Simulation summary

hydroxylated m-HfO2(001) with 7.6 bridging OH/nm², band of the rock of CH3 bonded to Si (mixed with the antisymmetric Si-C stretch of CH3 bonded to Si; the 2nd highest in wavenumber of 3 such; 2 modes per cell) at the reacting site after the step O-H* + SiMe3(NMe2) → O-SiMe3* + HNMe2, 1.1 nm² surface cell / r²SCAN+rVV10 (remark: not checked against measurements; the product may have lower forms) / IR intensity per cell with the field normal to the surface: 5.9 km/mol
amorphous SiO2 surface with 4.1 OH groups per nm², band of the bend of OH bonded to Si (mixed with the Si-O stretch of OH bonded to Si; motion of the slab's own bonds; the 2nd highest in wavenumber of 4 such; one mode per cell) at the reacting site before the step O-H* + Hf(NEtMe)4 → O-Hf(NEtMe)3* + HNEtMe, 1.5 nm² surface cell / rev-vdW-DF2 (remark: not checked against measurements; one small patch, and a learned potential made the glass) / IR intensity per cell with the field normal to the surface: 0.0 km/mol
p(2×2) buckled-dimer reconstruction of clean Si(100), band of the C-C stretch of CH3 bonded to C (one mode per cell) at the reacting site after the step Hf(NEtMe)4 → Hf(NEtMe)3* + NEtMe*, 1.2 nm² surface cell / r²SCAN+rVV10 (remark: not checked against measurements; this method's intensities are noisy on Si and Ge, and weak ones by twofold or more; the product may have lower forms) / IR intensity per cell with the field normal to the surface: 1.5 km/mol
β-Si3N4(0001) with NH2 and NH coverages of 6.0 and 6.0 nm⁻², band of the antisymmetric N-H stretch of NH2 bonded to Si (one mode per cell) at the reacting site after the step Mo(CO)6 → Mo(CO)5* + CO, 1.5 nm² surface cell / DFT-PBEsol (remark: not checked against measurements; the product may have lower forms) / IR intensity per cell with the field normal to the surface: 0.7 km/mol